At the transition-state theory on HSE06-D3(BJ)//r2SCAN+rVV10 level, the reaction SiMe3(NMe2) → SiMe3* + NMe2* (opening one of the surface's Si-O bonds; SiMe3(NMe2) = (dimethylamino)trimethylsilane) on α-cristobalite SiO2(101) with 4.9 Si-H per nm² (1.63 nm² cell, gas at 10 Pa) (remark: r2SCAN+rVV10 missed its lab check on sticking probabilities; with estimated vibrations) shows a log10 of the surface reaction rate constant relative to the adsorbed state, k in s⁻¹, T = 250 °C of -8.2.
According to transition-state theory on optB88-vdW//r2SCAN+rVV10, the reaction Ru(C6H6)(chd) → Ru(chd)* + C6H6* (Ru(C6H6)(chd) = (benzene)(1,3-cyclohexadiene)ruthenium) at a full inhibitor layer of butanethiol (bound by BuSH → C4H9S* + ½ H2; 5.6 per nm²), less one molecule per cell, on TiN(100) (clean surface) (supercell area 1.78 nm², p_gas = 10 Pa) (remark: not checked against measurements; from a constrained structure, not a true saddle; its electronic state is in doubt; the inhibitors move aside, over an unknown barrier; the reference layer relaxed to a lower form; with estimated vibrations) has a log10 of the surface reaction rate constant relative to the adsorbed state, k in s⁻¹, T = 250 °C of -29.3.
At the transition-state theory on ωB97M-V//r2SCAN+rVV10 level, the reaction O-[C4H12NSi]* + HfCl4 → O-HfCl3* + [C4H12NSi]Cl* at a full inhibitor layer of bis(dimethylamino)dimethylsilane (bound by SiMe2(NMe2)2 + H* → SiC4H12N* + C2H7N; 2.3 per nm²), less one molecule per cell, on hydroxylated monoclinic ZrO2(-111), with 4.5 bridging OH per nm² (1.33 nm² cell, gas at 10 Pa) (remark: not checked against measurements; with estimated vibrations) shows a log10 of the surface reaction rate constant relative to the adsorbed state, k in s⁻¹, T = 250 °C of -11.0.
At the transition-state theory on HSE06-D3(BJ)//r2SCAN+rVV10 level, the reaction O-H* + HfCp2Cl2 → O-Hf(C5H5)Cl2* + CpH (HfCp2Cl2 = dichlorobis(cyclopentadienyl)hafnium) at a full inhibitor layer of bis(dimethylamino)dimethylsilane (bound by SiMe2(NMe2)2 + H* → SiC4H12N* + C2H7N; 1.7 per nm²), less one molecule per cell, on OH-terminated amorphous HfO2 (6.7 OH nm⁻²) (supercell area 1.19 nm², p_gas = 10 Pa) (remark: not checked against measurements; from a constrained structure, not a true saddle; one patch of a glass that a learned potential made; with estimated vibrations) shows a log10 of the surface reaction rate constant relative to the adsorbed state, k in s⁻¹, T = 250 °C of -11.3.
At the transition-state theory on optB88-vdW//r2SCAN+rVV10 level, the reaction [C6H15O3Si]* + Hf(OtBu)4 → OtBu* + [C6H15O3Si]Hf(OtBu)3* (Hf(OtBu)4 = tetrakis(tert-butoxo)hafnium) at a full inhibitor layer of trimethoxy(propyl)silane (bound by Si(nPr)(OMe)3 → SiC6H15O3* + ½ H2; 1.9 per nm²) on clean (0001) surface of ruthenium (supercell area 1.57 nm², p_gas = 10 Pa) (remark: not checked against measurements; a structure isn't fully relaxed; from a constrained structure, not a true saddle; with estimated vibrations) shows a log10 of the surface reaction rate constant relative to the adsorbed state, k in s⁻¹, T = 250 °C of -15.9.
According to transition-state theory on rev-vdW-DF2//r2SCAN+rVV10, the reaction Mo(CO)6 → Mo(CO)5* + CO* at a full inhibitor layer of trimethoxy(propyl)silane (bound by Si(nPr)(OMe)3 → SiC5H13O2* + CH2O* + ½ H2; 2.0 per nm²), less one molecule per cell, on clean (110) surface of molybdenum (supercell area 1.54 nm², p_gas = 10 Pa) (remark: not checked against measurements; from a constrained structure, not a true saddle; the inhibitors move aside, over an unknown barrier; with estimated vibrations) has a log10 of the surface reaction rate constant relative to the adsorbed state, k in s⁻¹, T = 250 °C of 12.6, a log10 of the reverse rate constant in s⁻¹ at 250 °C of 8.3 and a log10 of the reactive sticking coefficient at 250 °C of 0.0.
According to transition-state theory on rev-vdW-DF2//r2SCAN+rVV10, the reaction N-[C3H7Cl2Si]* + Hf(NMe2)4 → N-Hf(NMe2)3* + [C3H7Cl2Si]NMe2 (Hf(NMe2)4 = tetrakis(dimethylamido)hafnium) at a full inhibitor layer of trichloro(propyl)silane (bound by Si(nPr)Cl3 + H* → SiC3H7Cl2* + HCl; 2.6 per nm²), less one molecule per cell, on amorphous Si3N4 with 4.3 NH2 and 4.3 NH per nm² (1.16 nm² cell, gas at 10 Pa) (remark: not checked against measurements; a higher saddle may lie on the way; from a constrained structure, not a true saddle; its edge-sharing tetrahedra may be unusually reactive; one patch of a glass that a learned potential made; the slab has a lower form; with estimated vibrations) has a log10 of the surface reaction rate constant relative to the adsorbed state, k in s⁻¹, T = 250 °C of -20.2.
At the transition-state theory on HSE06-D3(BJ)//r2SCAN+rVV10 level, the reaction Ru(CO)3(tmm·H)* + H2 → Ru(CO)2(tmm·H)(H2)* + CO on a-Ta2O5 (4.7 OH/nm²) after the reaction O-H* + Ru(tmm)(CO)3 → O-Ru(CO)3(tmm·H)* (supercell area 1.27 nm², p_gas = 10 Pa) (remark: not checked against measurements; a lower path may exist; one patch of a glass that a learned potential made; the slab has a lower form; with estimated vibrations) shows a log10 of the surface reaction rate constant relative to the adsorbed state, k in s⁻¹, T = 250 °C of -0.1.
At the transition-state theory on optB88-vdW//r2SCAN+rVV10 level, the reaction SiPh(OMe)3 → SiPh(OMe)2* + OMe* (SiPh(OMe)3 = trimethoxy(phenyl)silane) on clean (110) surface of tungsten (supercell area 1.13 nm², p_gas = 10 Pa) (remark: r2SCAN+rVV10 missed its lab check on sticking probabilities; crowded by its periodic images) shows a log10 of the surface reaction rate constant relative to the adsorbed state, k in s⁻¹, T = 250 °C of 7.5.
At the transition-state theory on rev-vdW-DF2//r2SCAN+rVV10 level, the reaction [C4H12NSi]* + Mo(MeCp)(CO)2(NO) → [C4H12NSi]Mo(MeCp)(CO)(NO)* + CO (Mo(MeCp)(CO)2(NO) = dicarbonyl(methylcyclopentadienyl)(nitrosyl)molybdenum) at a full inhibitor layer of bis(dimethylamino)dimethylsilane (bound by SiMe2(NMe2)2 + H* → SiC4H12N* + C2H7N; 1.8 per nm²), less one molecule per cell, on OH-terminated amorphous Al2O3 (7.2 OH nm⁻²) (supercell area 1.11 nm², p_gas = 10 Pa) (remark: not checked against measurements; an unconfirmed saddle; one patch of a glass that a learned potential made; the slab has a lower form; with estimated vibrations) shows a log10 of the surface reaction rate constant relative to the adsorbed state, k in s⁻¹, T = 250 °C of -7.4.
According to transition-state theory on HSE06-D3(BJ)//r2SCAN+rVV10, the reaction Ge2H6 → GeH2(GeH3)* + H* (opening one of the surface's Si-Si bonds) on silicon (100) surface, 2×1 dimer reconstruction, with one chlorine atom on each dimer atom (supercell area 1.18 nm², p_gas = 10 Pa) (remark: r2SCAN+rVV10 missed its lab check on sticking probabilities; a lower path may exist; with estimated vibrations) has a log10 of the surface reaction rate constant relative to the adsorbed state, k in s⁻¹, T = 250 °C of -8.5.
According to transition-state theory on rev-vdW-DF2//r2SCAN+rVV10, the reaction SiH3(NiPr2) → C6H16NSi* + H* (by C-H scission; SiH3(NiPr2) = (diisopropylamino)silane) at a full inhibitor layer of aniline (bound by aniline → C6H6N* + ½ H2; 5.4 per nm²), less one molecule per cell, on clean (111) surface of copper (supercell area 1.48 nm², p_gas = 10 Pa) (remark: not checked against measurements; with estimated vibrations) has a log10 of the surface reaction rate constant relative to the adsorbed state, k in s⁻¹, T = 250 °C of -13.6.
According to transition-state theory on HSE06-D3(BJ)//r2SCAN+rVV10, the reaction Ru(EtCp)2 → Ru(EtCp)* + EtCp* (Ru(EtCp)2 = bis(ethylcyclopentadienyl)ruthenium) on OH-terminated amorphous InGaZnO4 (6.9 OH nm⁻²) (supercell area 1.16 nm², p_gas = 10 Pa) (remark: r2SCAN+rVV10 missed its lab check on sticking probabilities; crowded by its periodic images; one patch of a glass that a learned potential made; the saddle covers only part of the step; the slab has a lower form; with estimated vibrations) has a log10 of the surface reaction rate constant relative to the adsorbed state, k in s⁻¹, T = 250 °C of -11.0.
At the transition-state theory on optB88-vdW//r2SCAN+rVV10 level, the reaction TiCl4 → TiCl3* + Cl* on amorphous RuO2 film on Ru(0001) bearing 3.8 OH/nm² (model of the native oxide on Ru) (supercell area 1.57 nm², p_gas = 10 Pa) (remark: r2SCAN+rVV10 missed its lab check on sticking probabilities; a lower path may exist; a structure isn't fully relaxed; its electronic state is in doubt; one patch of a glass that a learned potential made; the reference surface relaxed to a lower form) shows a log10 of the surface reaction rate constant relative to the adsorbed state, k in s⁻¹, T = 250 °C of 4.6.
According to transition-state theory on optB88-vdW//r2SCAN+rVV10, the reaction MoOF4 → MoF4* + O* on bare Co(0001) (0.84 nm² cell, gas at 10 Pa) (remark: r2SCAN+rVV10 missed its lab check on sticking probabilities; a higher saddle may lie on the way; a lower path may exist; a structure isn't fully relaxed; the adsorbed molecule has a nearly broken bond; with estimated vibrations) has a log10 of the surface reaction rate constant relative to the adsorbed state, k in s⁻¹, T = 250 °C of 5.8.
According to transition-state theory on HSE06-D3(BJ)//r2SCAN+rVV10, the reaction Ru(tmm)(CO)3 → Ru(tmm)(CO)2* + CO (Ru(tmm)(CO)3 = tricarbonyl(trimethylenemethane)ruthenium) at a full inhibitor layer of (dimethylamino)trimethylsilane (bound by SiMe3(NMe2) + H* → SiC3H9* + C2H7N; 3.4 per nm²), less one molecule per cell, on OH-terminated amorphous TiO2 (4.1 OH nm⁻²) (supercell area 1.46 nm², p_gas = 10 Pa) (remark: not checked against measurements; one patch of a glass that a learned potential made; with estimated vibrations) has a log10 of the surface reaction rate constant relative to the adsorbed state, k in s⁻¹, T = 250 °C of -4.9.